{"compound": "a free-standing (101) film of 8 cation layers cut from polar orthorhombic (Pca21) HfO2", "system": "polar axis c, at -3% biaxial strain, bare, faces named by its polarization as cut", "method": "r2SCAN+rVV10", "remark": "not checked against measurements; the film left that phase as it relaxed, and what it became depends on the search", "mean cation Bader charge in cation layer 1 (counted from the polarization's positive face) [e]": 2.59, "mean cation Bader charge in cation layer 2 (counted from the polarization's positive face) [e]": 2.65, "mean cation Bader charge in cation layer 3 (counted from the polarization's positive face) [e]": 2.66, "mean cation Bader charge in cation layer 4 (counted from the polarization's positive face) [e]": 2.66, "mean cation Bader charge in cation layer 5 (counted from the polarization's positive face) [e]": 2.66, "mean cation Bader charge in cation layer 6 (counted from the polarization's positive face) [e]": 2.66}
{"compound": "isolated slab with 6 metal-atom layers built from bulk P21/c Hf0.5Zr0.5O2 in the (001) orientation", "system": "2 additional O incorporated as peroxide at each surface, cell area 27 Å², Hf and Zr on alternating atomic planes", "method": "r2SCAN+rVV10", "remark": "not checked against measurements", "mean cation Bader charge in cation layer 1 (counted from the face with the higher vacuum level) [e]": 2.62, "mean cation Bader charge in cation layer 2 (counted from the face with the higher vacuum level) [e]": 2.66, "mean cation Bader charge in cation layer 3 (counted from the face with the higher vacuum level) [e]": 2.66, "mean cation Bader charge in cation layer 4 (counted from the face with the higher vacuum level) [e]": 2.66, "mean cation Bader charge in cation layer 5 (counted from the face with the higher vacuum level) [e]": 2.66, "mean cation Bader charge in cation layer 6 (counted from the face with the higher vacuum level) [e]": 2.62}
{"compound": "free-standing (101) slab of polar orthorhombic (Pca21) ZrO2 with 8 cation layers", "system": "polar along c, peroxide formed by adding 3 O to each face of the 37 Å² cell", "method": "r2SCAN+rVV10", "remark": "not checked against measurements", "mean cation Bader charge in cation layer 1 (counted from the polarization's positive face) [e]": 2.64, "mean cation Bader charge in cation layer 2 (counted from the polarization's positive face) [e]": 2.65, "mean cation Bader charge in cation layer 3 (counted from the polarization's positive face) [e]": 2.67, "mean cation Bader charge in cation layer 4 (counted from the polarization's positive face) [e]": 2.68, "mean cation Bader charge in cation layer 5 (counted from the polarization's positive face) [e]": 2.68, "mean cation Bader charge in cation layer 6 (counted from the polarization's positive face) [e]": 2.70}